Calculated properties

PBE run on zinc-blende ZnSe (F-43m, cubic), Li substitutional on Zn (Li_{Zn}), 1 out of 16 finished: substitution energy E_sub = 0.12 eV